Simulation summary

r²SCAN+rVV10 gives the reaction O-H* + Co(iPr-amd)2 → O-Co(iPr-amd)* + HiPr-amd (first ligand exchange; iPr-amd = N,N'-diisopropylacetamidinato) on α-cristobalite SiO2(101) with 4.9 single Si-OH groups per nm² (A = 1.63 nm² per surface cell) (remark: this method missed its lab check on barriers; a spin crossing wasn't calculated) a transition state energy with respect to the isolated reactants of -1.04 eV, a reverse activation energy from the adsorbed products of 0.92 eV and an E_a,overall incl. desorption (largest energy increase from any state to a later one) of 1.44 eV.